Computed values

Formula; System; Functional; Remark; C_Q(⁷¹Ga) [MHz]
a-InGaZnO4 at a low density of 5.53 g/cm³; "Ga atom (bonded to 4 O; 3.83 Å from the defect) at interstitial H (charge +1; as a hydroxyl; nearest metals In at 2.5 Å, Zn at 2.6 Å, Zn at 2.8 Å, Ga at 2.9 Å and Zn at 3.2 Å)"; HSE06 on r²SCAN geometries; "such values missed their lab check; a learned potential made the glass"; -4.9